First-principles data

amorphous InGaZnO4 (cooled at 270 K/ps), Ga atom (bonded to 5 O; 3.73 Å from the defect) at an O vacancy (charge 0; the missing O was bonded to 1 Ga and 2 Zn; nearest metals Ga at 1.5 Å, Zn at 1.7 Å, Zn at 1.9 Å, Ga at 2.7 Å and Ga at 2.7 Å) by HSE06 on r²SCAN geometries (remark: such values missed their lab check; a learned potential made the glass; includes a lasting rearrangement of the glass) -> ⁷¹Ga quadrupole coupling constant (C_Q) 20.8 MHz